Simulation summary

## lithium calcium antimonide (LiCaSb) (Pnma), Cd_Li, 1/8 substitution
HSE06 results
computed gap between the highest occupied and lowest unoccupied levels: 0.000 eV

## tavorite LiFeSO4F (P-1), V_Fe^{0} (site 1 of 2), 32 atoms per supercell
HISS results
computed gap between the highest occupied and lowest unoccupied levels: 1.789 eV
net spin magnetisation per cell: 6 Bohr magnetons
maximum site-projected spin moment: 4.211 Bohr magnetons

## Cu2ZnSnS4 (I-4)
optB88-vdW results
computed gap between the highest occupied and lowest unoccupied levels: 0.176 eV

## SnSi4 (Cm), B substituting for Si (site 2 of 5), 1 in 24
LDA results
computed gap between the highest occupied and lowest unoccupied levels: 0.000 eV

## indium gallium aluminum phosphide (InGa4Al2P7) (R3m), V_P^{0} (site 1 of 7), 42 atoms per supercell
HSE06 results
computed gap between the highest occupied and lowest unoccupied levels: 0.000 eV
maximum site-projected spin moment: 0.142 Bohr magnetons

## lithium gold nitride (Li7AuN2) (Cmmm), V_N^{0}, 40 atoms per supercell
PBEsol results
computed gap between the highest occupied and lowest unoccupied levels: 0.000 eV

## ordered InP0.25As0.75 (P222_1)
PBEsol results
computed gap between the highest occupied and lowest unoccupied levels: 0.000 eV

## calcium uranium oxide (Ca3UO6) (R-3), Cu_Ca, 1/12 substitution
HSE06 results
computed gap between the highest occupied and lowest unoccupied levels: 3.472 eV
net spin magnetisation per cell: 1 Bohr magnetons
maximum site-projected spin moment: 0.711 Bohr magnetons